First-principles data

## TiGeO4 (space group I4_1md, no. 109)
hybrid DFT (HSE06) results
calculated minimum vertical gap between the valence and conduction bands: 3.16 eV
calculated energy gap including spin-orbit interaction: 3.16 eV

## Be2PN3 (space group Cmc21)
hybrid DFT (HSE06) results
calculated minimum vertical gap between the valence and conduction bands: 6.47 eV

## cubic HfO2 (space group Fm-3m)
hybrid DFT (HSE06) results
calculated minimum vertical gap between the valence and conduction bands: 5.41 eV
experimental value: HfO2 (phase not stated): smallest direct gap = 5.9 eV

## YAP (YAlO3)
DFT (r2SCAN) results
calculated minimum vertical gap between the valence and conduction bands: 6.26 eV

## AgMg2AlS4 (space group I-42m, no. 121)
hybrid DFT (HSE06) results
calculated minimum vertical gap between the valence and conduction bands: 3.76 eV

## Mo2TeS3 (space group P3m1, no. 156)
hybrid DFT (HSE06) results
calculated minimum vertical gap between the valence and conduction bands: 1.26 eV

## In2Ga4O9 (space group C2/m)
hybrid DFT (HSE06) results
calculated minimum vertical gap between the valence and conduction bands: 3.61 eV

## Ca3GaAs3 (space group Pnma, no. 62)
hybrid DFT (HSE06) results
calculated minimum vertical gap between the valence and conduction bands: 1.03 eV